Simulation summary

Compound; System; Theory; Remark; log rate (base 10, s⁻¹ per free site) with the gas at 1 Torr as the initial state, at 100 °C; log rate (base 10, s⁻¹ per free site) with the gas at 1 Torr as the initial state, at 200 °C; log rate (base 10, s⁻¹ per free site) with the gas at 1 Torr as the initial state, at 300 °C; log rate (base 10, s⁻¹ per free site) with the gas at 1 Torr as the initial state, at 400 °C; log10(k/s⁻¹) from the adsorbed state at 100 °C; log10(k/s⁻¹) from the adsorbed state at 200 °C
hydroxylated (101) surface of α-cristobalite SiO2, 4.9 OH nm⁻², all single silanols; "reaction O-Mn(EtCp)* + H2O → O-Mn(OH)* + EtCpH (co-reactant's ligand exchange; following O-H* + Mn(EtCp)2 → O-Mn(EtCp)* + EtCpH; the grafted Mn is bonded to one O and one OH of the surface), A = 1.63 nm² per surface cell"; transition-state theory on ωB97M-V//r2SCAN+rVV10; "r2SCAN+rVV10 missed its lab check on barriers; the products lie above the transition state"; 0.9; 1.0; 1.2; 1.3; 1.4; 3.6